Crystal	System	Functional	Remark	Isotropic hyperfine coupling A_iso of the ⁷³Ge nucleus [MHz]	b(⁷³Ge) (hyperfine tensor with A∥ = a + 2b) [MHz]
alpha-Ge	Bi–vacancy pair (E center), at the measured lattice, charge 0, spin 1/2, about Cs symmetry, nucleus: Ge with 3 Ge at 2.47 to 2.50 Å, with the most spin, mean of 2 alike	DD-PBE0 on HSE06 geometries	probably depends on the cell's size; sensitive to the k-mesh; rough, as it's sensitive to the k-mesh; the isotropic part lacks core polarization	-80.0	-6.45